DFT results

Calculations on the (001) surface of Zr2NiOsSb2 in P-4m2 (no spin) with r2SCAN yield a surface energy per unit area of 1.77 J m-2.
With Boltzmann equation in PET-MAD, on a structure that the potential relaxed and DFT didn't, we obtain for HgZn2PdO4 in P2/m (temperature: 300) a mean lattice thermal conductivity κL at 300 K (BTE, machine learning potential) of 14.92 W/m-K, a largest eigenvalue of the κl tensor at 300 K (MLIP + BTE) of 23.77 W/m-K, a lattice thermal conductivity along the least conductive direction at 300 K (BTE, machine-learned potential) of 8.34 W/m-K, a max-to-min anisotropy ratio of the phonon thermal conductivity at 300 K from BTE calculations with a machine-learned force field of 2.85, a κL,avg (300 K, isotopically pure, BTE, MLIP) of 15.48 W/m-K and an average fractional linewidth Γ/ω at T = 300 K from the phonon BTE with an ML potential of 1.03 %.
With r2SCAN+U, we obtain for Cu5Co4AlO10 in R-3m a net spin moment of 0.00 μB/atom.
Calculations on InSb2Se4I in C2/m with r2SCAN yield an E_f of -0.42 eV atom⁻¹.
Calculations on ZrNbN in P4/mmm with r2SCAN yield a V/N of 14.2 Å³ per atom.
With HSEsol, we obtain for Th3P4-type Th3Sb4 a theoretical Eg^dir of 0.59 eV, a ρ_calc of 9.66 g/cc and a decomposition energy ΔEd (compound minus competing phases) of -107 meV per atom.
Calculations on Pb12Bi2Se15 in I4/m with r2SCAN+rVV10 yield a m*e along the lightest axis of 0.21 m₀, an effective electron mass mn* in the direction of largest mass of 0.53 m₀, a vertical energy gap from the conduction band edge to the next band up of 0.58 eV, a smallest vertical gap to the next band up among states near the conduction band edge of 0.39 eV, an absolute CBM offset between spin channels of 0.00 eV and a smallest principal effective mass of holes of 0.29 m₀.
Calculations on Sr2CdP2 in Cmc21 with r2SCAN yield a V/N of 27.1 Å³ per atom.
Calculations on RbSbS2 in C2/c with r2SCAN+rVV10 yield an E_f of -0.86 eV atom⁻¹.
With r2SCAN, we obtain for a NaZnSnAs(100) slab in P212121 (remark: perhaps lowered by a distortion) a surface energy per unit area of 0.54 J m-2.
With r2SCAN, we obtain for CsZn2Bi2 in I4/mmm an E_f of -0.25 eV atom⁻¹.
With r2SCAN, we obtain for Y6WO12 in R-3 a shear modulus of 73 GPa and a tensile modulus of 190 GPa.
With isotropic Eliashberg theory in r2SCAN, we obtain for LiMg6B2 in P3m1 (spin-orbit: if heavy) a superconducting critical temperature Tc (isotropic Migdal–Eliashberg, r2SCAN, with any spin–orbit coupling correction) of 0.0 K.
With TASK, we obtain for r-boron nitride in R3m a theoretical TASK lowest direct band gap minus fundamental band gap of 0.49 eV.
Calculations on a tin sesquiselenide(0001) slab in R-3 with r2SCAN yield a surface energy per unit area of 0.08 J m-2.
With r2SCAN, we obtain for CuAl2S4 in Fd-3m a lowest plasma energy ħω_p over all polarisations of 2.60 eV, an ωp,mid/ωp,max (principal values) of 1, a solar absorptance of a flat surface of 64 %, a luminous transmittance in daylight (200 nm film) of 34 %, a plasmonic figure of merit −ε′/ε″ at 555 nm of 0.00 and an optical reflectivity at a wavelength of 555 nm of 8 %.
Calculations on a (20-1)-oriented surface of Cs4Al2O4(O2) in P2/m with r2SCAN yield a surface energy per unit area of 0.54 J m-2.
Calculations on AgThNTe in P4/nmm (temperature: 600, bands: hse06, carriers: holes, doping: 19) with strained cells' levels (r2SCAN, without spin-orbit coupling) yield a deformation potential constant for holes of 2.5 eV.
With PBEsol, we obtain for BaSrMgMoO6 in F-43m a V/N of 12.6 Å³ per atom.
With r2SCAN, we obtain for the (010) surface of HfTiNb4O8N4 in Pc a surface energy per unit area of 1.52 J m-2.
With r2SCAN, we obtain for witherite (barium carbonate) in Pnma a ρ_calc of 4.30 g/cc and a cohesive energy per atom of 6.09 eV atom⁻¹. Measurements on it find a density of 4.2865 g/cm³ (witherite).
Calculations on Hf3SnO8 in Immm with G₀W₀@r2SCAN (with r2SCAN's spin-orbit coupling added) yield a theoretical G0W0+SOC direct band gap of 5.01 eV and a theoretical G0W0+SOC direct–fundamental gap difference of 0.00 eV.
With r2SCAN, we obtain for DyMg7 in I4/mmm a K0 of 41 GPa.
Calculations on a UW4C4(120) slab in I4/m with r2SCAN yield a surface energy per unit area of 2.40 J m-2.